First-principles data

HSE12s gives La₃Te₂S(112̄0) [P3̄m1] (thickness t = 8.6 Å) a work function φ of 2.68 eV.
HSE06 hybrid DFT gives Zr₆FeSb₂ [P31m] an average DOS within approximately ±0.4 eV of the Fermi level of 0.679 states/eV per atom.
rev-vdW-DF2 predicts that the (100) surface of SrPd2ZnAl [I-4m2] (8.3 Å film) has an average DOS within approximately ±0.2 eV of the Fermi level of 0.488 states/eV per atom.
HISS gives SrHOBr(010) [C2/m] (thickness t = 4.2 Å) an EA of 1.41 eV.